[HSE06] CaLi2As2 (P-3m1, trigonal): density of states within about 0.2 eV of the Fermi energy = 0.465 states/eV per atom